Simulation summary

At the DFT (PBEsol) level, the point defect Zn$_\text{Ta}$ in NiTa$_2$O$_6$ (nickel tantalate) in P4$_2$/mnm, tetragonal (1 in 8) shows a substitution energy of 7.5 eV. At the DFT-LDA level, Pb substituting for Bi (site 1 of 2) in BiS2 in C2/m (1 in 12) (remark: doubtful: it includes the strain energy of another functional's geometry) shows a substitution energy of 0.3 eV. At the PET-OMat-S (machine-learned potential) level, the point defect Cr$_\text{Mn}$ in beta-Mn$_3$Al$_9$Si (1 in 6) shows a substitution energy of 0.6 eV. At the DFT (r2SCAN) level, a potassium atom occupying a rubidium lattice site in alpha-rubidium azide (1/8 substitution) shows a substitution energy of 0.0 eV. According to mBEEF, the point defect Mo$_\text{Hf}$ in MgHfBi in I4/mmm, tetragonal (1 in 10) (remark: doubtful: it includes the strain energy of another functional's geometry) has a substitution energy of 1.2 eV. According to HSE06+D3(BJ), the point defect Al$_\text{Sn}$ (site 2 of 2) in Zr$_2$Sn$_3$S$_{10}$ in P$\bar{3}$m1, trigonal (1 in 9) (remark: doubtful: it includes the strain energy of another functional's geometry) has a substitution energy of -0.1 eV. At the DFT-LDA level, P substituting for Ge (site 4 of 7) in SnGe5 in Pmm2 (1 in 20) (remark: doubtful: it includes the strain energy of another functional's geometry) shows a substitution energy of 0.4 eV. At the DFT (r2SCAN) level, the point defect P$_\text{N}$ in Sr$_3$NBi in P6$_3$/mmc, hexagonal (1 in 6) shows a substitution energy of 0.6 eV. At the r2SCAN+SOC level, the point defect Cu$_\text{Pd}$ (site 1 of 7) in Pd$_{14}$ZnAs in Amm2, orthorhombic (1 in 28) (remark: doubtful: it includes the strain energy of another functional's geometry) shows a substitution energy of -0.2 eV. At the DFT (r2SCAN) level, the point defect Si$_\text{Ge}$ in HfGeO$_4$ (hafnium germanate) in P$\bar{4}$2$_1$m, tetragonal (1 in 4) shows a substitution energy of -2.7 eV. At the OFR2 level, the point defect Ru$_\text{Ir}$ (site 2 of 3) in La$_2$Ir$_5$B$_4$ in Fmmm, orthorhombic (1 in 15) (remark: doubtful: it includes the strain energy of another functional's geometry) shows a substitution energy of 0.0 eV. At the DFT (PBEsol) level, the point defect Na$_\text{Mg}$ in MgVO$_3$ in Cmcm, orthorhombic (1 in 6) shows a substitution energy of 1.3 eV. At the PET-OMAD-S+D3(BJ) (machine-learned potential) level, the point defect Se$_\text{Te}$ in LuAgTe$_2$ in P$\bar{3}$m1, trigonal (1 in 18) shows a substitution energy of -0.6 eV. According to DFT (r2SCAN), the point defect Nb$_\text{Zr}$ in Rb$_2$ZrCl$_2$I$_4$ in C2/m, monoclinic (1 in 4) has a substitution energy of 2.7 eV. According to DFT (PBEsol), the point defect Sb$_\text{Se}$ (next to 2 Ba, 1 Ca and 3 Sr) in BaSr$_2$CaSe$_4$ in P2/m, monoclinic (1 in 16) has a substitution energy of 3.5 eV. At the DFT (r2SCAN) level, the point defect Cu$_\text{Rh}$ (14-fold site) in Sc$_2$FeRh$_5$B$_2$ in P4/mbm, tetragonal (1 in 20) (remark: doubtful: it includes the strain energy of another functional's geometry) shows a substitution energy of 1.6 eV. According to MACE-MPA-0 (machine-learned potential), the point defect Au$_\text{B}$ in AgBC$_4$N$_4$ (silver tetracyanoborate) in P$\bar{4}$3m, cubic (1 in 4) has a substitution energy of 3.4 eV. At the PET-OMat-S (machine-learned potential) level, the point defect Hf$_\text{Ba}$ in Ruddlesden-Popper Ba$_2$ZrO$_4$ in I4/mmm, tetragonal (1 in 10) shows a substitution energy of 2.3 eV. According to DFT (r2SCAN), the point defect I$_\text{Br}$ (3-fold site) in Cs$_3$Li$_2$Br$_5$ in Cm, monoclinic (1 in 15) has a substitution energy of 0.7 eV. At the rMS-RPBEl level, the point defect Br$_\text{Te}$ (next to 2 Sb and 1 Sc) in ScSbSe$_2$Te in P1, triclinic (1 in 6) (remark: doubtful: it includes the strain energy of another functional's geometry) shows a substitution energy of 0.4 eV. According to DFT (PBEsol), the point defect Bi$_\text{Ge}$ in Ni$_2$Ge (dinickel germanide) in P6$_3$/mmc, hexagonal (1 in 12) has a substitution energy of 2.3 eV. At the MACE-MPA-0 (machine-learned potential) level, In substituting for Al in CoAgAl2 in P-3m1 (1 in 18) shows a substitution energy of 1.0 eV. At the MS-B86bl level, the point defect Cr$_\text{Fe}$ in Ta$_4$FeCu in P4/mcc, tetragonal (1 in 4) (remark: doubtful: it includes the strain energy of another functional's geometry) shows a substitution energy of 0.9 eV. According to HSE06+D3(BJ), Sn substituting for As (site 1 of 3) in ScAs3S6 in P21/m (1 in 12) (remark: doubtful: it includes the strain energy of another functional's geometry) has a substitution energy of -0.2 eV.